{"formula": "the gas-phase dissociation IrCp(NCMe) → Ir(NCMe) + Cp", "case": "NCMe: acetonitrile", "xc": "PBE0-D3(BJ)//ωB97X-D3(BJ)", "remark": "not checked against measurements", "bond dissociation energy at 0 K [eV]": 3.50}
{"formula": "an extra Pt atom in amorphous Ti37Al27C36", "case": "relaxed from the largest voids, mean over sites", "xc": "RPBE on r²SCAN geometries", "remark": "not checked against measurements; a learned potential made the glass", "solution energy (against bulk Pt) [eV]": -1.39}
{"formula": "low-density amorphous InGaZnO4 (4.75 g/cm³)", "case": "O atom (bonded to 1 In and 2 Zn; to 2 In and 2 Zn without the defect; 3.48 Å from the defect) at an O vacancy (charge 0; the missing O was bonded to 2 In and 1 Zn; nearest metals In at 1.8 Å, Zn at 2.2 Å, In at 2.5 Å, Ga at 3.3 Å and In at 3.6 Å)", "xc": "DFT-r2SCAN", "remark": "such values missed their lab check; a learned potential made the glass; includes a lasting rearrangement of the glass", "quadrupole coupling C_Q of ¹⁷O [MHz]": 5.03, "field-gradient asymmetry η": 0.21}
{"formula": "TiO2 (amorphous)", "case": "reaction Ti-O + H2O → Ti-OH + H-O of one molecule with one Ti-O bond, attack at the Ti of one TiO5 unit, 1.82 Å bond picked for low final-state energy, leaving O shared by 2 Ti with a bridging angle of 146°", "xc": "r²SCAN on r²SCAN+rVV10 geometries", "remark": "the same calculation in r2SCAN+rVV10 missed its lab check on reaction energies; a learned potential made the glass; other bonds change too; the search is unsure in glasses with a metal; the attacked bond doesn't fully break", "reaction energy (from the free gas and the empty glass, negative if favourable) [eV]": -0.59}
{"formula": "a-Ta2O5 with an OH site density of 4.7 sites/nm²", "case": "reaction Ru(EtCp)(NC4H4) → RuC11H13N(H)* (in which the surface's O-H bond parts, with what it took from the surface in brackets; Ru(EtCp)(NC4H4) = (ethylcyclopentadienyl)(pyrrolyl)ruthenium), in-plane cell area 1.27 nm², pressure of the gas 10 Pa", "xc": "transition-state theory on r²SCAN+rVV10", "remark": "this method missed its lab check on sticking probabilities; no saddle was found; one patch of a glass that a learned potential made; the path is probably at a poor site; the slab has a lower form", "log10 of the forward rate per site in s⁻¹, ignoring the reverse reaction (250 °C)": 4.2}
{"formula": "gaseous Sb(SH)3", "case": "name: tris(sulfanyl)antimony", "xc": "binary-encounter-Bethe (BEB) theory on Hartree-Fock orbitals with an ωB97M-V threshold", "remark": "not checked against measurements", "total electron-impact ionization cross section at 70 eV [Å²]": 16.1, "total electron-impact ionization cross section at 100 eV [Å²]": 14.9, "total electron-impact ionization cross section at 200 eV [Å²]": 11.0, "total electron-impact ionization cross section at 500 eV [Å²]": 6.07, "total electron-impact ionization cross section at 1000 eV [Å²]": 3.59}
{"formula": "splitting of a free ZrCl4(CO) molecule into neutral ZrCl3(CO) and Cl fragments", "xc": "ωB97M-V//ωB97X-D3(BJ)", "remark": "not checked against measurements", "bond dissociation energy at 0 K [eV]": 4.52}
{"formula": "L12 TiIr3", "sg": "Pm-3m", "xc": "r²SCAN + Boltzmann transport with electron-phonon scattering", "remark": "this method missed its lab check on Hall coefficients for a constant mean free path", "ordinary weak-field Hall coefficient at 295 K (negative if electron-like) [×10⁻¹⁰ m³/C]": 3.21, "phonon-limited Hall mobility at 295 K [cm²/(V s)]": 25}